{"compound": "α-aluminium oxide", "space_group": "R3̄c", "system": "Si_{Al}–Ge_{Al} complex, charge -1, spin 1/2, about C3 symmetry, nucleus: O with 4 Al at 1.87 to 1.99 Å, 2.81 Å from the atom with the most spin, mean of 3 alike", "method": "HSE", "remark": "this charge is never the stable one", "smallest-magnitude principal value of the ¹⁷O hyperfine tensor [MHz]": -49.3, "¹⁷O principal hyperfine coupling constant (middle by magnitude) [MHz]": -49.3, "principal component of A(¹⁷O) with the largest absolute value [MHz]": -66.6, "core correction A1c to the ¹⁷O Fermi-contact hyperfine coupling [MHz]": 3.71}
{"compound": "ordered Hf₀.₅Zr₀.₅O₂", "space_group": "Pc", "system": "N_{O}–Ga_{Hf} complex, polar orthorhombic phase, Hf and Zr in alternate (001) planes, charge -1, spin 1/2, on the O site with 2 Hf and 1 Zr at a mean 2.11 Å, about C1 symmetry, nucleus: O with 2 Zr at 2.05 to 2.15 Å and 1 Hf at 2.13 Å, 2.86 Å from the atom with the most spin", "method": "HSE", "remark": "this charge is never the stable one", "smallest-magnitude principal value of the ¹⁷O hyperfine tensor [MHz]": -4.76, "¹⁷O principal hyperfine coupling constant (middle by magnitude) [MHz]": -4.85, "principal component of A(¹⁷O) with the largest absolute value [MHz]": -15.6, "core correction A1c to the ¹⁷O Fermi-contact hyperfine coupling [MHz]": 2.73}
{"compound": "monoclinic ZrO2", "space_group": "P21/c", "system": "Mo on Zr's site, charge +1, spin 1/2, about C1 symmetry, nucleus: O with 1 Mo at 2.09 Å and 3 Zr at 2.19 to 2.34 Å, 2.09 Å from the atom with the most spin", "method": "HSE", "smallest-magnitude principal value of the ¹⁷O hyperfine tensor [MHz]": 4.48, "¹⁷O principal hyperfine coupling constant (middle by magnitude) [MHz]": 7.00, "principal component of A(¹⁷O) with the largest absolute value [MHz]": -11.1, "core correction A1c to the ¹⁷O Fermi-contact hyperfine coupling [MHz]": 2.27}
{"compound": "monoclinic hafnium dioxide", "space_group": "P2₁/c", "system": "Irᵢ, charge 0, spin 1/2, about C1 symmetry, nucleus: O with 1 Ir at 2.08 Å and 3 Hf at 2.14 to 2.16 Å, 2.08 Å from the atom with the most spin", "method": "HSE", "remark": "this charge is never the stable one", "smallest-magnitude principal value of the ¹⁷O hyperfine tensor [MHz]": -2.05, "¹⁷O principal hyperfine coupling constant (middle by magnitude) [MHz]": -2.91, "principal component of A(¹⁷O) with the largest absolute value [MHz]": -9.61, "core correction A1c to the ¹⁷O Fermi-contact hyperfine coupling [MHz]": 0.68}
{"compound": "low quartz (silicon(IV) oxide)", "system": "Ir_{Si}, charge -2, spin 1/2, about C1 symmetry, nucleus: O with 2 Si at 1.59 to 1.64 Å, 4.35 Å from the atom with the most spin", "method": "HSE", "smallest-magnitude principal value of the ¹⁷O hyperfine tensor [MHz]": -1.73, "¹⁷O principal hyperfine coupling constant (middle by magnitude) [MHz]": -1.89, "principal component of A(¹⁷O) with the largest absolute value [MHz]": -3.20, "core correction A1c to the ¹⁷O Fermi-contact hyperfine coupling [MHz]": 0.22}